[r2SCAN on HSE06 geometries] zinc-blende gallium monoarsenide [F4̄3m], interstitial W, spin-3/2 center with charge +3 and near-Td symmetry: net spin magnetization summed over all As sites = 0.74 electrons, net spin magnetization summed over all Ga sites = 0.24 electrons, net spin magnetization summed over all W sites = 2.02 electrons